| formula | system | functional | remark | E$_{seg}$ at the most stable site (reference: most stable site in bulk Cu, negative = bound) [eV] |
|---|---|---|---|---|
| fcc Cu Σ7(321)[-111] symmetric tilt GB with C solute | solute concentration per unit boundary area: 1.05 nm⁻² | RPBE | the same calculation in r2SCAN missed its lab check | -0.46 |